Crystal, Space group, System, Functional, Remark, Result
reaction RuCp(CO)2* → RuCp(CO)* + CO* on Ru(0001), -, -, harmonic transition-state theory on RPBE//rev-vdW-DF2, -, "200 °C forward rate constant, log10(k/s⁻¹) 11.4; 300 °C forward rate constant, log10(k/s⁻¹) 11.7; 400 °C forward rate constant, log10(k/s⁻¹) 11.9; log10 of the backward rate constant in site⁻¹ s⁻¹ at 300 °C and unit coverages 7.2"
amorphous In-Ga-Zn-O (In:Ga:Zn = 2:1:3), -, "Zn atom (bonded to 4 O; to 5 O without the defect; 2.26 Å from the defect) at an O vacancy holding two H (charge +2; as one H on metal and a hydroxyl; the missing O was bonded to 1 In and 2 Zn; nearest metals Zn at 1.9 Å, In at 2.2 Å, Zn at 2.4 Å, In at 3.1 Å and Zn at 3.6 Å)", r2SCAN, such values missed their lab check; a learned potential made the glass, ⁶⁷Zn C_Q 45.4 MHz; EFG asymmetry parameter η 0.23
pristine W(110), -, "reaction Mo(cht)(CO)3 → C10H7MoO3* + H* (by C-H scission; Mo(cht)(CO)3 = tricarbonyl(cycloheptatriene)molybdenum) at a full inhibitor layer of acetylacetone (enol) (bound by Hacac → C5H7O2* + ½ H2; 2.7 per nm²), less one molecule per cell,, supercell area of 1.48 nm²", r2SCAN+rVV10, -, C–H distance between the reacting atoms in the transition state 1.52 Å; H–W distance between the reacting atoms in the transition state 1.84 Å; C–W distance between the reacting atoms in the transition state 2.23 Å
the gas-phase dissociation GeF(NH2)⁻ → GeF + NH2⁻, -, -, ωB97M-V//ωB97X-D3(BJ), not checked against measurements, dissociation energy D_0 3.29 eV
In-Ga-O in the amorphous phase (In:Ga at. ratio 1:1), -, "O atom (neighbours Ga at 1.90 Å (which has 4 O), Ga at 1.96 Å (4 O), In at 2.27 Å (5 O), In at 2.32 Å (5 O); 2.5 Å from the defect) at an O vacancy (charge +2; the missing O was bonded to 1 In and 2 Ga; nearest metals In at 2.1 Å, Ga at 2.2 Å, Ga at 2.3 Å, Ga at 2.7 Å and Ga at 3.2 Å)", r2SCAN with a full core hole, such values missed their lab check; a learned potential made the glass; includes a lasting rearrangement of the glass, chemical shift of the O K absorption edge onset vs. the same atom with the defect absent 0.16 eV; defect-induced shift of the same atom's O K-edge absorption centroid -0.56 eV
gaseous Zr(SH), -, name: (sulfanyl)zirconium, ωB97M-V//ωB97X-D3(BJ), not checked against measurements; a ground state's spin is unsure; spin-contaminated; the neutral has a lower form, adiabatic electron affinity EA_ad (anion undergoes rearrangement) 2.67 eV
alpha-GaN, -, "(N_i + B_Ga) complex, charge -1, atom: B with 4 N at 1.44 to 1.70 Å, part of the defect", HSE06 ΔSCF on r2SCAN geometries, "such values missed their lab check, which had only other elements", B 1s binding energy minus that of boron substituting for gallium in charge state 0 -1.53 eV
reaction of Si(OH)F2–OSiH3 (model compound for SiO2) with HF and the H3O⁺ ion that cleaves the Si–O linkage in water, -, "3 extra explicit H2O, [preassociated etchant] = 1 M, associative mechanism", DLPNO-CCSD(T)/CBS//B3LYP-D4 plus ωB97M-V/SMD solvation, this method missed its lab check; the change with temperature is unreliable, base-10 logarithm of the per-bond Eyring rate in s⁻¹ at 80 °C and a pre-associated etchant concentration of 1 mol L⁻¹ 3.4
bare TiN(100), -, "reaction MoO2Cl2 → MoO2Cl* + Cl* at a full inhibitor layer of hexamethyldisilazane (bound by SiMe3(NHSiMe3) → Si2C6H18N* + ½ H2; 1.7 per nm²), less one molecule per cell,, 1.78 nm² cell", r2SCAN+rVV10, its electronic state is in doubt, QTAIM charge of the reacting Ti atom at the transition state 1.89 e; QTAIM charge of the reacting Mo atom at the transition state 1.71 e; QTAIM charge of the reacting Cl atom at the transition state -0.74 e
amorphous In-Ga-Zn-O (In:Ga:Zn = 5:1:3), -, "O atom (neighbours Ga at 1.84 Å (which has 4 O), Ga at 1.91 Å (3 O), In at 2.16 Å (6 O); 3.09 Å from the defect) at an O vacancy (charge 0; the missing O was bonded to 2 In, 1 Ga and 1 Zn; nearest metals Ga at 1.7 Å, Zn at 1.7 Å, In at 2.5 Å, In at 3.0 Å and Ga at 3.5 Å)", r2SCAN with a full core hole, such values missed their lab check; a learned potential made the glass, chemical shift of the O K absorption edge onset vs. the same atom with the defect absent -0.20 eV; defect-induced shift of the same atom's O K-edge absorption centroid 0.04 eV
cubic Cu, Fm-3m, "interstitial-substitutional B-S pair (S on the Cu site), separated by 4.05 Å, 1 host atom adjacent to both, 6 Cu around B, 108-site supercell", r2SCAN, -, displacement of S from the ideal lattice site 0.14 Å
"thermal ALD of Ni2Si on Ni-terminated δ-Ni2Si(100) (axes b < a < c) from Ni(dmap)2, then SiH4, then H2", -, "doses: 10 Pa for 2 s then 100 Pa for 10 s then 100 Pa for 10 s, with 5 s purges, dmap: 1-dimethylamino-2-propoxide", a mean-field microkinetic model on RPBE//rev-vdW-DF2 (worse than guessing on published processes), "this model missed its lab check; growth from the precursor alone may be false; the model has no sink for the precursor's carbon, so any that stays limits growth; saturation is unsure, as dense layers rebuild the surface; no growth of Ni2Si; that may be false, as this functional puts deposition too far uphill", net growth per cycle (GPC) of Ni at 100 °C 0.0055 atoms/nm²; net growth per cycle (GPC) of Si at 100 °C 0.011 atoms/nm²; net growth per cycle (GPC) of Ni at 200 °C 0.014 atoms/nm²; net growth per cycle (GPC) of Si at 200 °C 0.029 atoms/nm²; net growth per cycle (GPC) of Ni at 300 °C 0.031 atoms/nm²; net growth per cycle (GPC) of Si at 300 °C 0.062 atoms/nm²